r²SCAN with a full core hole run on amorphous In-Ga-Zn oxide (In:Ga:Zn = 5:1:6), O atom (neighbours Zn at 1.96 Å (which has 4 O), Zn at 1.98 Å (4 O), Zn at 2.01 Å (5 O), In at 2.13 Å (5 O)), defect-free, quenched sample 6, 1 eV broadening, energy scale calibrated to ZnO's measured peak (remark: not checked against measurements; a learned potential made the glass) finished: peak cross-section of the O K-edge absorption (1st of 3 peaks) = 1.01 Mb, peak cross-section of the O K-edge absorption (2nd of 3 peaks) = 1.05 Mb, peak cross-section of the O K-edge absorption (3rd of 3 peaks) = 0.38 Mb
r²SCAN with half a core hole run on melt-quenched amorphous InGaZnO₄ (quench rate 3 K/ps), O atom (neighbours Ga at 1.96 Å (which has 4 O), In at 2.09 Å (5 O), In at 2.17 Å (5 O), Zn at 2.25 Å (5 O); 1.8 Å from the defect) at an O vacancy (charge +2; the missing O was bonded to 2 In and 1 Ga; nearest metals In at 2.0 Å, Ga at 2.1 Å, Ga at 2.5 Å, In at 2.7 Å and Ga at 3.3 Å), 1 eV broadening, energy scale calibrated to ZnO's measured peak (remark: not checked against measurements; a learned potential made the glass) finished: peak cross-section of the O K-edge absorption (1st of 2 peaks) = 1.32 Mb, peak cross-section of the O K-edge absorption (2nd of 2 peaks) = 0.77 Mb